{"compound": "OV⁰ in strained 3C-SiC (3 side Ge atoms, ε = (−2, −2, 0)%)", "method": "ΔSCF r2SCAN with Berry-phase dipoles", "Stark dipole moment along z [D]": -0.462}
{"compound": "NV⁻ in diamond (ε = (0, 0, +1.5)%)", "method": "ΔSCF r2SCAN with Berry-phase dipoles", "Stark dipole moment along z [D]": 2.10}